Calculated properties

CaNiP2Pd (I-4m2, #119), ε_[001] = +1.2%, uniaxial by r²SCAN → mean strain normal to the load axis -0.390 %
ordered Si0.5Ge0.375Sn0.125 (Cm, #8) by HSE06 (remark: doubtful) → calculated lowest direct bandgap 0.833 eV
AuBaIn3 (I4mm, #107), biaxial ε∥ = -1%, (110) plane by r²SCAN → lowest q = 0 optical phonon frequency ν_opt (minus sign if imaginary) 43.98 cm^-1
ordered BeMg0.5Cd0.5Se2 (I-4, #82) by PET-OMat-S (machine-learned potential) (remark: without LO-TO splitting) → maximum zone-center phonon frequency (no LO-TO splitting) 487 cm^-1